When Mg2ZnSiO5 in Cmme is calculated with rigid-ion Morse (force field) (remark: doubtful: the cell and its end members may not have kept one structure), the formation energy referenced to the P4/nmm phases of Zn₃SiO₅ and Mg₃SiO₅ is 7.258 meV per atom.